Formula	Space group	Case	Theory	Remark	Result
Ag₄SrBa₃Se₆	Cm, No. 8	-1.5% biaxial strain in the (100) plane, other dimensions held	PBEsol	-	softest optical mode frequency at q = 0 (negative if unstable) 40.89 cm^-1
MgHgZn2S4	I-42m	-	r²SCAN	-	softest optical mode frequency at q = 0 (negative if unstable) 52.61 cm^-1; direction-averaged lattice contribution to the thermal conductivity at 300 K 3.903 W/m·K; κph(300 K) perpendicular to the c axis 4.177 W/m·K; c-axis κ_lat at 300 K 3.356 W/m·K; lattice thermal conductivity (κxx + κyy + κzz)/3 at 300 K with one isotope per element 3.981 W/m·K
Zn₄Be₂S₂TeSe₃	C2, No. 5	-	SevenNet-l3i5+D3(BJ) (machine-learned potential)	-	polycrystalline shear modulus in the Voigt-Reuss-Hill approximation 27.73 GPa; E_Hill 73.75 GPa; polycrystalline Poisson's ratio ν (Hill average) 0.330; longitudinal wave velocity of the polycrystalline aggregate 4.787 km s⁻¹; isotropic aggregate VS 2.412 km s⁻¹; elastic Debye temperature θD 293.9 K
In₄Co₆VMn	C2/m, No. 12	-	PBEsol	-	density 9.406 g/cm^3; average nearest-neighbor distance 2.488 Å; a-axis lattice constant 8.480 Å; b 6.033 Å; c lattice constant 6.691 Å; cell angle beta (conventional cell) 108.6 °
SnTaMoSe₆	P3m1, No. 156	-	LAK	-	DOS near EF (about ±0.2 eV) 0.366 states/eV per atom
ZnAsS3	C2/m	+1% biaxial strain in the (001) plane	HSE06+D3	-	computed minimum vertical band gap 2.902 eV; E_strained − E_unstrained 1.549 meV per atom; average in-plane stress (tensile positive) 1.380 GPa
scandium tantalate	Cmmm, No. 65	-	LDA	-	enthalpy of formation -3.54 eV per atom
Cs2La2ZnCdS6	Amm2	-	PBEsol	without LO-TO splitting	maximum zone-center phonon frequency (no LO-TO splitting) 306 cm^-1
FeRuSrGe₂	F222, No. 22	-	BEEF-vdW	-	mean atomic volume 19.1 A^3/atom
LaSH	P6₃/mmc, No. 194	-	PBEsol	-	electron band mass 0.41 m_0
GaRu₂Ti₃	P4/mmm, No. 123	-	HSE06	-	mean atomic volume 14.6 A^3/atom
Ti4CdC2P	P-6m2	-	BLYP	-	DOS near EF (about ±0.2 eV) 0.698 states/eV per atom
TaWSe3S	Pm	+1.5% biaxial strain in the (001) plane	LDA (VWN)	-	DOS near EF (about ±0.2 eV) 0.494 states/eV per atom
Al₂Se₂Te	I4₁md, No. 109	-	mBJ	-	electron band mass 0.49 m_0
CsRbLiInH6	P3m1	-0.8% biaxial strain in the (0001) plane	HISS+SOC	-	computed band gap 3.02 eV
SrP₄	P2₁/c, No. 14	-	r²SCAN	-	computed minimum vertical band gap 0.863 eV